{"formula": "NaCuCl2", "sg": "R-3m", "xc": "r2SCAN meta-GGA", "energy of formation [eV/atom]": -1.27}
{"formula": "O15Te3W2", "sg": "R-3c, no. 167", "xc": "r2SCAN meta-GGA", "energy of formation [eV/atom]": -1.47}
{"formula": "Ca2Rh3Ru", "sg": "R-3m, no. 166", "xc": "r²SCAN+rVV10", "energy of formation [eV/atom]": -0.29}
{"formula": "Cs3H3Pt", "sg": "P4/mmm, no. 123", "xc": "r²SCAN+rVV10", "energy of formation [eV/atom]": -0.35}
{"formula": "Ni3TlN", "sg": "Pm-3m", "xc": "DFT (PBEsol)", "energy of formation [eV/atom]": 0.01}
{"formula": "Li3NO3W", "sg": "I-43m, no. 217", "xc": "r2SCAN meta-GGA", "energy of formation [eV/atom]": -1.97}
{"formula": "Au3TaTe4", "sg": "P-43m, no. 215", "xc": "DFT (PBEsol)", "energy of formation [eV/atom]": -0.17}
{"formula": "Ca4MgRh6Sb6", "sg": "Im-3m, no. 229", "xc": "r2SCAN meta-GGA", "energy of formation [eV/atom]": -0.83}
{"formula": "BeO6Si2Zn", "sg": "R-3, no. 148", "xc": "r²SCAN+rVV10", "energy of formation [eV/atom]": -2.61}
{"formula": "PbTeO3", "sg": "P21/m", "xc": "r²SCAN+rVV10", "energy of formation [eV/atom]": -1.22}
{"formula": "RaS2Sn", "sg": "P-1, no. 2", "xc": "r²SCAN+rVV10", "energy of formation [eV/atom]": -1.45}
{"formula": "N2NaRe", "sg": "P-6m2, no. 187", "xc": "r2SCAN meta-GGA", "energy of formation [eV/atom]": -0.48}